When a substitutional hafnium impurity at the scandium site (11-fold site) in trigonal scandium ruthenium phosphide Sc₆RuP₂ (P31m) (1 of 18 replaced) is calculated with DFT-LDA, the electronic DOS in a window of about ±0.4 eV centered on the Fermi energy is 0.980 states/eV per atom.
When a neutral indium vacancy (site 2 of 4) in triclinic As₂Ga₃In₄Sb₅ (P1) (supercell size: 28 atoms) is calculated with DFT (PBEsol), the electronic DOS in a window of about ±0.4 eV centered on the Fermi energy is 0.463 states/eV per atom.
We ran r2SCAN+SOC on a neutral Zn-on-Ge antisite (4-fold site) in Ba2ZnGa4Ge3 (P-4m2) (30-atom cell) and found that its electronic DOS in a window of about ±0.4 eV centered on the Fermi energy is 0.276 states/eV per atom.
We ran r2SCAN meta-GGA on a substitutional indium impurity at the molybdenum site in D019 Ir₃Mo (doped with 16.7% indium) and found that its electronic DOS in a window of about ±0.4 eV centered on the Fermi energy is 0.496 states/eV per atom.
We ran rev-vdW-DF2 on a substitutional molybdenum impurity at the titanium site in C49 titanium disilicide (doped with 10% molybdenum) and found that its electronic DOS in a window of about ±0.4 eV centered on the Fermi energy is 0.350 states/eV per atom.
We ran HISS on a neutral Al vacancy (site 1 of 3) in Ti2PdAl8 (P4/mmm) (44-atom cell) and found that its electronic DOS in a window of about ±0.4 eV centered on the Fermi energy is 0.333 states/eV per atom.
When a substitutional nitrogen impurity at the selenium site in orthorhombic palladium selenide Pd₃Se (Cmcm) (1 of 8 replaced) is calculated with r2SCAN meta-GGA, the electronic DOS in a window of about ±0.4 eV centered on the Fermi energy is 0.578 states/eV per atom.
We ran DFT (PBEsol) on monoclinic ordered Ba₀.₅Ca₀.₅AgZn (C2/m) and found that its electronic DOS in a window of about ±0.4 eV centered on the Fermi energy is 0.611 states/eV per atom.
When trigonal intermetallic Ta₂MoAl₈Ni (P3m1) is calculated with DFT (PBEsol), the electronic DOS in a window of about ±0.4 eV centered on the Fermi energy is 0.331 states/eV per atom.
We ran r2SCAN meta-GGA on W substituting for Ta in TaNi2Al5 (I4/mmm) (1 in 5) and found that its electronic DOS in a window of about ±0.4 eV centered on the Fermi energy is 0.324 states/eV per atom.
We ran DFT (PBEsol) on a neutral nickel-on-iron antisite (next to 5 Co, 6 Fe and 1 Ni) in monoclinic intermetallic Mn₂Fe₃Co₄Ni₃ (Cm) (supercell size: 36 atoms) (remark: doubtful) and found that its electronic DOS in a window of about ±0.4 eV centered on the Fermi energy is 1.340 states/eV per atom, its spin polarization ratio near the Fermi energy is -14.29 %, its net spin magnetization integrated over the cell is 37.05 μB and its maximum spin magnetic moment on a single atom is 2.393 μB.
When a substitutional silver impurity at the strontium site in orthorhombic strontium copper oxide SrCuO₂ (Cmcm) (1 of 8 replaced) is calculated with HSE06 hybrid DFT, the electronic DOS in a window of about ±0.4 eV centered on the Fermi energy is 0.118 states/eV per atom.